First-principles data

[r²SCAN] AlPtY4(511) (F-43m): surface energy = 1.23 J/m2
[optB86b-vdW] thallium(III) selenide (Tl2Se3) (C2/c): magnetic moment = 0.00 μB/atom
[r²SCAN] TiTlSbO6(10-12) (P312): surface energy = 1.03 J/m2
[HSE] Zr12Li2O25 (P1): volume = 15.4 Å³/atom
[r²SCAN] 1T-molybdenum disulfide: width of the hyperbolic range of photon energy = 0.00 eV, chroma C* = 9, lightness L* = 67, redness a* = 5, yellowness b* = 8, least plasma energy over polarisations = 2.13 eV
[r2SCAN+U] TiNi4GeO8 (Immm): density = 5.51 g/cm³, energy above competing phases = 95 meV/atom
[r²SCAN] Be2MgAs2 (P-3m1): electron-phonon coupling λ with 0.1 holes per atom in r2SCAN = 0.37, logarithmic mean energy of the phonons that couple with 0.1 holes per atom in r2SCAN = 24.4 meV, superconducting temperature by anisotropic theory with 0.1 holes per atom in r2SCAN = 0.6 K, superconducting temperature with 0.1 holes per atom in r2SCAN = 0.6 K
[r²SCAN] Sc4BiTe3 (R-3m): shear modulus = 35 GPa, Young's modulus = 88 GPa